Computed values

r2SCAN meta-GGA run on cubic ScRhCuZn [No. 216] finished: plasma frequency = 5.79 eV, rms Fermi velocity = 5.71 ×10⁵ m/s, resistivity times mean free path = 9.08 ×10⁻¹⁶ Ω m²
r2SCAN meta-GGA run on tetragonal RhGaAl [No. 107] finished: plasma frequency = 4.81 eV, rms Fermi velocity = 6.64 ×10⁵ m/s, resistivity times mean free path = 14.3 ×10⁻¹⁶ Ω m², lowest plasma frequency = 4.35 eV, highest plasma frequency = 5.03 eV, resistivity times mean free path along best axis = 13.4 ×10⁻¹⁶ Ω m²
r2SCAN meta-GGA run on monoclinic Ba₂Ag₆AuZn [No. 12] finished: plasma frequency = 3.48 eV, rms Fermi velocity = 5.04 ×10⁵ m/s, resistivity times mean free path = 22.2 ×10⁻¹⁶ Ω m², lowest plasma frequency = 2.31 eV, highest plasma frequency = 4.07 eV, resistivity times mean free path along best axis = 16.1 ×10⁻¹⁶ Ω m²
r2SCAN meta-GGA run on tetragonal Nb₄W₃Mn [No. 123] finished: plasma frequency = 5.35 eV, rms Fermi velocity = 5.25 ×10⁵ m/s, resistivity times mean free path = 10.1 ×10⁻¹⁶ Ω m², lowest plasma frequency = 3.58 eV, highest plasma frequency = 6.04 eV, resistivity times mean free path along best axis = 8.01 ×10⁻¹⁶ Ω m²